First-principles data

Formula	Symmetry	System	measured	Functional	Remark	Ionization potential (IP) [eV]
brookite TiO2 (010)	-	9.3 Å film	TiO2 (anatase, I41/amd): ionisation energy 7.3 eV (valence band maximum relative to vacuum)	DFT-PBE	-	7.90
HfZrO4	Pc	(010) surface, 15.1 Å film	-	HSE06@PBE	-	8.24
SnGeTe2 (010)	Cm, #8	8.6 Å film	-	hybrid DFT (HSE06)	-	4.68
TiWO5 (100)	Pmn2_1, #31	5.7 Å film	-	DFT-PBE	-	7.09
In2CO (11-20)	P-6m2, #187	3.9 Å film	-	DFT (LDA)	-	5.10
Sn2Ge2SSe3	Pm	sheet, 1 layer	-	hybrid DFT (HSE06)	doubtful	4.41
MgZn3O4 (010)	Cm, #8	4.9 Å film	-	HSE06@PBE	-	7.28
Sr3Ca2O5 (010)	C2/m, #12	7.0 Å film	-	DFT (LDA)	-	3.65
Zr2N2ClBr	-	Zr-site vanadium (site 1 of 2) in a sheet, 1 in 8	-	HSEsol	doubtful	6.83
MgSnSSe (11-20)	R3m, #160	5.9 Å film	-	DFT (LDA)	-	5.10
SiO2	-	(0001) surface slab, about 7 Å thick, with Se for the outermost O	-	PBE+D3(BJ)	-	6.44
In3AsSb2 (100)	I-4m2, #119	6.9 Å film	-	DFT-PBE	-	4.62
As	-	Te substitutional in a sheet, under +2% of biaxial strain in its plane, 1 in 32	-	HSE06+D3(BJ)	-	4.01
PbSn3O8 (010)	Cmmm, #65	10.4 Å film	-	PBEsol0	-	8.68
HgZn4Se4Te (100)	Imm2, #44	6.3 Å film	-	AM05	-	5.41
In3GaSe4	Cm, #8	freestanding sheet, 1 layer	-	PBE+D4	doubtful	5.96